Computed values

binary-encounter-Bethe (BEB) theory on G0W0 levels//ωB97X-D3(BJ) run on gaseous WO2(OEt)2, name: diethoxodioxotungsten (remark: not checked against measurements) finished: ionization rate constant Kiz for Maxwellian electrons at Te = 2 eV = 3e-16 m³/s, ionization rate constant Kiz for Maxwellian electrons at Te = 3 eV = 3e-15 m³/s, ionization rate constant Kiz for Maxwellian electrons at Te = 5 eV = 2.3e-14 m³/s, ionization rate constant Kiz for Maxwellian electrons at Te = 10 eV = 1.4e-13 m³/s
binary-encounter-Bethe (BEB) theory on G0W0 levels//ωB97X-D3(BJ) run on gaseous MoCp(CO), name: carbonyl(cyclopentadienyl)molybdenum (remark: not checked against measurements; a ground state's spin is unsure) finished: ionization rate constant Kiz for Maxwellian electrons at Te = 2 eV = 2.4e-15 m³/s, ionization rate constant Kiz for Maxwellian electrons at Te = 3 eV = 1.1e-14 m³/s, ionization rate constant Kiz for Maxwellian electrons at Te = 5 eV = 4.9e-14 m³/s, ionization rate constant Kiz for Maxwellian electrons at Te = 10 eV = 1.9e-13 m³/s
binary-encounter-Bethe (BEB) theory on G0W0 levels//ωB97X-D3(BJ) run on gaseous BCl2(NC4H8), name: dichloro(pyrrolidino)borane (remark: not checked against measurements) finished: ionization rate constant Kiz for Maxwellian electrons at Te = 2 eV = 3.9e-16 m³/s, ionization rate constant Kiz for Maxwellian electrons at Te = 3 eV = 3.6e-15 m³/s, ionization rate constant Kiz for Maxwellian electrons at Te = 5 eV = 2.6e-14 m³/s, ionization rate constant Kiz for Maxwellian electrons at Te = 10 eV = 1.4e-13 m³/s
binary-encounter-Bethe (BEB) theory on G0W0 levels//ωB97X-D3(BJ) run on gaseous ReO2Br, name: bromodioxorhenium (remark: not checked against measurements) finished: ionization rate constant Kiz for Maxwellian electrons at Te = 2 eV = 2.4e-16 m³/s, ionization rate constant Kiz for Maxwellian electrons at Te = 3 eV = 2.1e-15 m³/s, ionization rate constant Kiz for Maxwellian electrons at Te = 5 eV = 1.4e-14 m³/s, ionization rate constant Kiz for Maxwellian electrons at Te = 10 eV = 7.7e-14 m³/s